Simulation summary

- trigonal ordered Cd0.125Mg0.875S0.75Se0.25 (#156): DFT (r2SCAN) electron band mass 0.31 m₀
- monoclinic C2H8N6NiS2 (#14), at 1 GPa: MGGAC electron band mass 3.02 m₀
- Sc2S3 (Fddd): DFT (PBEsol) (remark: doubtful) electron band mass 0.41 m₀
- RbAlP (C2/m), -1.6% uniaxial strain along [010]: DFT (r2SCAN) electron band mass 0.49 m₀
- Li2PbSnS2Se2 (P2), P2 order with 44% unlike pairs: DFT (r2SCAN) (remark: doubtful) electron band mass 0.35 m₀
- BeCd5S6 (P3m1): DFT (r2SCAN) electron band mass 0.19 m₀
- tetragonal CdSrRb2Sb2 (#115): r2SCAN+D4+SOC electron band mass 0.13 m₀
- chalcopyrite GaCuTe2, +1% uniaxial strain along [110], other dimensions held: GLLB-SC electron band mass 0.06 m₀